{"formula": "ruthenium metal", "sg": "P63/mmc", "case": "atomic N adsorbate on the (0001)-oriented surface, N adsorbed in an hcp hollow at the close-packed B-type step ({111}-like microfacet) and coordinated to 1 edge and 2 terrace Ru, one adsorbate per 8.1 Å of step, unreconstructed stepped (01-19) surface, alternating A- and B-type steps, average terrace width 10.5 Å", "xc": "GGA-PBEsol", "remark": "converged only to about 0.04 eV", "work-function shift Δφ with respect to the clean surface [eV]": 0.05}
{"formula": "copper", "sg": "Fm-3m", "case": "W impurity on the (111) surface, unreconstructed stepped (332) surface, 11.7 Å wide terraces, close-packed B steps with triangular microfacets, decorated with one W adatom every 7.6 Å along the edge", "xc": "GGA-PBEsol", "remark": "converged only to about 0.04 eV", "work-function shift Δφ with respect to the clean surface [eV]": -0.10}
{"formula": "palladium", "sg": "Fm-3m", "case": "In impurity on the (111) surface, vicinal (332) face without reconstruction, 12.7 Å terraces separated by close-packed B ledges (triangular microfacets), one In solute per 8.2 Å of ledge, replacing an outermost-layer Pd atom at the centre of the terrace", "xc": "GGA-PBEsol", "remark": "converged only to about 0.04 eV", "work-function shift Δφ with respect to the clean surface [eV]": -0.03}
{"formula": "Mo", "sg": "Im-3m", "case": "adsorbed atomic H on the (110) surface, unreconstructed, with the step along [1-11], on the vicinal (5 4 -1) surface with terraces 11.5 Å wide, one H per 8.1 Å of step, with H in the terrace's middle, bonded to 3 Mo of the terrace", "xc": "GGA-PBEsol", "remark": "converged only to about 0.04 eV", "work-function shift Δφ with respect to the clean surface [eV]": 0.00}